Calculated properties

K3AuS2 in R-3c, (21-31) face / r²SCAN (remark: may be polar) / surface energy 0.4 J/m2
Zn3SeS2 in Cc / r2SCAN+rVV10 / calculated Kane energy of the transition across the least direct gap 11.66 eV
R-Nb2O5 in C2/m, (111) surface / r²SCAN / surface energy 0.8 J/m2
CuPt-ordered GaAlAs2 in R3m / HSEsol / electronic permittivity 9.45 / lowest optical vibration at Γ 69 cm⁻¹ / highest vibration at Γ, with the longitudinal shift 395 cm⁻¹
AgCuCdSiS4 in I-4 / r²SCAN / density 4.45 g/cm³ / energy above competing phases 11 meV/atom / cohesive energy 3.63 eV/atom
La2Sb in I4/mmm / r2SCAN+rVV10 (remark: the magnetic order is undecided) / net magnetic moment 0.3 μB/atom
SnGe3O8 in P3221 / HSE / calculated least direct gap 4.68 eV
NaSiS2 in P2/m / r2SCAN+rVV10 / bulk modulus 33 GPa
PbAu3O6 in R-3, temperature: 300 / Boltzmann equation in r2SCAN / mean lattice thermal conductivity in r2SCAN at 300 K 2.31 W/(m K) / lattice thermal conductivity in its worst direction at 300 K by the Boltzmann equation in r2SCAN 1.93 W/(m K) / ratio of the best direction's lattice thermal conductivity to the worst's at 300 K by the Boltzmann equation in r2SCAN 1.59 / mean width of the phonons, as a share of their frequency, in r2SCAN at 300 K 2.2 % / share of the lattice thermal conductivity that is tunnelling between modes at 300 K by the Boltzmann equation in r2SCAN 13.34 %
VReO4 in Cmmm / r²SCAN / volume 10 Å³/atom
HfVB4 in P6/mmm / r2SCAN with the coupling to phonons / Sommerfeld coefficient γ in r2SCAN 5.66 mJ/(mol K²)
PbTi2O6 in C2/m / r2SCAN, without spin-orbit coupling, over all directions / mean electron effective mass 0.71 m_e
Ag2Zn7 in Cmcm / r²SCAN / density 8.45 g/cm³ / energy above competing phases -2 meV/atom / cohesive energy 1.82 eV/atom / states at Fermi level 0.19 per eV per atom
Sc3MoO6 in Ia-3, temperature: 300 / r²SCAN / share of the heat-carrying phonons' scattering that is by four-phonon collisions at 300 K by the Boltzmann equation in r2SCAN 2.4 % / free path beyond which half of the heat is carried at 300 K by the Boltzmann equation in r2SCAN 87.5 nm
Y2CTe in P63/mmc / r²SCAN (remark: without scattering by electrons; metallic, and in good metals electrons carry most of the heat; the lattice part leaves out scattering by electrons, so may be too high) / lattice thermal conductivity along a at 300 K by the Boltzmann equation in r2SCAN 5.31 W/(m K) / lattice thermal conductivity along b at 300 K by the Boltzmann equation in r2SCAN 5.31 W/(m K) / lattice thermal conductivity along c at 300 K by the Boltzmann equation in r2SCAN 6.06 W/(m K) / mean lattice thermal conductivity with one isotope of each element at 300 K by the Boltzmann equation in r2SCAN 5.66 W/(m K) / lattice thermal conductivity in its best direction at 300 K by the Boltzmann equation in r2SCAN 6.06 W/(m K)
YPtBi in F-43m / r2SCAN+rVV10 / transmittance of daylight through a film 10 nm thick 20 % / plasmonic quality −ε1/ε2 at 633 nm 0.00 / reflectance at 633 nm 49 % / contrast of the reflectance between polarisations at 633 nm 0 points / mean ε2 of the transitions between bands from 800 to 2500 nm 10.9 / mean absorption of a small sphere in water from 700 to 1350 nm 2.42 μm² per μm³
Cd2Ge3O8 in P4332 / MPB, on r2SCAN with the gap of HSE06 / shortest wavelength at which a waveguide's dispersion is anomalous 690 nm
Ti3NbIr2 in P4mm / r²SCAN / density 10.98 g/cm³ / energy above competing phases 64 meV/atom / cohesive energy 6.46 eV/atom / states at Fermi level 0.30 per eV per atom
V6Cr5Al in Immm / r²SCAN / shear modulus 59 GPa / Young's modulus 154 GPa
Fe5Co24 in I-43m, (110) face / r²SCAN / surface energy 2.4 J/m2
SmAgO2 in R-3m / Boltzmann equation in r2SCAN / share of the lattice thermal conductivity that is tunnelling between modes at 300 K by the Boltzmann equation in r2SCAN 1.35 % / ratio of the best direction's lattice thermal conductivity to the worst's at 300 K by the Boltzmann equation in r2SCAN 1.03 / lattice thermal conductivity in its worst direction at 300 K by the Boltzmann equation in r2SCAN 8.14 W/(m K) / mean width of the phonons, as a share of their frequency, at 300 K by the Boltzmann equation in r2SCAN 2.14 % / mean lattice thermal conductivity in r2SCAN at 300 K 8.29 W/(m K)
γ-MgH2 in Pbcn / r²SCAN / electronic permittivity by r2SCAN 3.71
FeB-type TiSi in Pnma / r²SCAN / spin polarisation of the current, negative for the minority spin 0.00 % / lowest plasma frequency of any direction 2.43 eV / highest plasma frequency of any direction 2.51 eV / resistivity times mean free path 31.6 10⁻¹⁶ Ω m² / resistivity times mean free path, along the best axis 30.0 10⁻¹⁶ Ω m² / resistivity times mean free path, along the worst axis 32.4 10⁻¹⁶ Ω m²
Tl2Cu2SnTe4 in Fmm2 / phonons at Γ and the response to a field (r2SCAN) / static permittivity, as AMSET was given it 35.5 / polar phonon's effective energy 8 meV
Ag3Au2Sn in Fddd, (111) face / r²SCAN / surface energy 0.8 J/m2
Hf2TaSi2 in P4/mbm, spin-orbit: if heavy / Eliashberg theory (on r2SCAN's linear response, with PBEsol's spin-orbit correction) / superconducting temperature by isotropic Eliashberg theory 0.0 K / superconducting temperature by anisotropic Eliashberg theory in r2SCAN, with any correction for spin-orbit coupling 0.0 K / electron-phonon coupling λ 0.18 / logarithmic mean energy of the phonons that couple in r2SCAN, with any correction for spin-orbit coupling 18.9 meV / Sommerfeld coefficient γ in r2SCAN, with any correction for spin-orbit coupling 4.46 mJ/(mol K²) / product of λ and the phonons' mean square energy in r2SCAN, with any correction for spin-orbit coupling 111 meV²
wurtz-stannite Cu2MgSiS4 / AMSET without the carriers' screening of phonons (r2SCAN's bands fitted to HSE06's, with spin-orbit coupling) / mobility of electrons at 600 K by AMSET 57 cm²/(V s) / peak power factor with electrons at 600 K by AMSET 8.9 μW/(cm K²) / Seebeck coefficient with 10¹⁹ electrons per cm³ at 600 K by AMSET -280 μV/K / peak figure of merit with electrons at 600 K for an assumed lattice 0.31 / mobility of electrons at 600 K by AMSET along the second-best axis 59 cm²/(V s) / rate at which polar phonons scatter electrons in the pure crystal at 600 K 70.4 per ps
MgZn4Te5 in P3m1 / Boltzmann equation in r2SCAN+rVV10 / ratio of the lattice thermal conductivity in r2SCAN with dispersion forces at 300 K in the best direction to that in the worst 1.65 / lattice thermal conductivity in r2SCAN with dispersion forces at 300 K in the worst direction 7.53 W/(m K) / mean width of the phonons, as a share of their frequency, in r2SCAN with dispersion forces at 300 K 1.0 % / mean lattice thermal conductivity at 300 K by the Boltzmann equation in r2SCAN 10.79 W/(m K)
Sc3Hf2N4 in C2/m / the bands' velocities (r2SCAN, with PBEsol's spin-orbit correction) / plasma energy in r2SCAN, with any correction for spin-orbit coupling 2.90 eV
monoclinic UFeGe / r²SCAN / formation energy -0.3 eV/atom
Sr3Ga2O6 in I4/mmm / HSEsol / calculated band gap 2.9 eV
HfGa4C4 in P-3m1 / HSE06 with spin-orbit coupling / inversion energy by HSE06 (negative if inverted) 1.21 eV / band gap by HSE06 with spin-orbit coupling 0.00 eV / topological band gap by HSE06 0.00 eV